Simulation summary

- Sn6GaBa2 [Fm-3m, #225], Ge_Ga, substituted fraction x = 1/4: HSE12 electronic density of states near the Fermi level (within about 0.4 eV) 0.392 states/eV per atom
- V2Ba2O5 [P4/mmm, #123]: r2SCAN meta-GGA electronic density of states near the Fermi level (within about 0.4 eV) 0.538 states/eV per atom
- ZrMnCuS4 [Imma, #74]: DFT (PBEsol) electronic density of states near the Fermi level (within about 0.4 eV) 0.475 states/eV per atom, DOS spin polarization near E_F -3.94 %, largest on-site spin moment 3.013 μB
- Ga2InY5 [I4/mcm, #140]: r²SCAN+D3(BJ)-ATM electronic density of states near the Fermi level (within about 0.4 eV) 0.825 states/eV per atom
- Mg2RhNiSb2 [Ibam]: HSE06 hybrid DFT electronic density of states near the Fermi level (within about 0.4 eV) 0.383 states/eV per atom
- skutterudite Ru4SrSb12, As_Sb, substituted fraction x = 1/24: HSE06 hybrid DFT electronic density of states near the Fermi level (within about 0.4 eV) 0.468 states/eV per atom
- Zr3MgN [Cmcm, #63], neutral Zr_Mg, 30-atom simulation cell: DFT (PBEsol) electronic density of states near the Fermi level (within about 0.4 eV) 0.684 states/eV per atom
- PdCo2FeN [P2/m, #10], As_N, substituted fraction x = 1/6: DFT (PBEsol) electronic density of states near the Fermi level (within about 0.4 eV) 0.988 states/eV per atom, DOS spin polarization near E_F -54.67 %, net spin magnetic moment per cell 32.66 μB, largest on-site spin moment 2.590 μB
- IrZr3 [I-42m, #121]: HSE06 hybrid DFT electronic density of states near the Fermi level (within about 0.4 eV) 0.886 states/eV per atom
- AuPtMg2Ba [I4mm, #107], neutral C_i, 25-atom simulation cell: DFT-LDA electronic density of states near the Fermi level (within about 0.4 eV) 0.405 states/eV per atom
- CoFeSi [P-62m, #189]: HSEsol electronic density of states near the Fermi level (within about 0.4 eV) 0.251 states/eV per atom, DOS spin polarization near E_F -24.94 %, largest on-site spin moment 2.782 μB
- Sn2Ag6Sr [P4/mmm, #123]: r²SCAN+SOC electronic density of states near the Fermi level (within about 0.4 eV) 0.279 states/eV per atom
- Sc2ZrGaN [P4/mmm], neutral Sc vacancy, 30-atom cell: DFT (PBEsol) electronic density of states near the Fermi level (within about 0.4 eV) 0.482 states/eV per atom
- Pb3CdSn2Te6 [Pm]: r2SCAN meta-GGA electronic density of states near the Fermi level (within about 0.4 eV) 0.073 states/eV per atom
- Fe12Hf2P7 [P-6, #174]: BEEF-vdW electronic density of states near the Fermi level (within about 0.4 eV) 0.774 states/eV per atom, DOS spin polarization near E_F 7.67 %, largest on-site spin moment 0.908 μB
- Zr4Hf3CN6 [P1, #1]: TPSS electronic density of states near the Fermi level (within about 0.4 eV) 0.294 states/eV per atom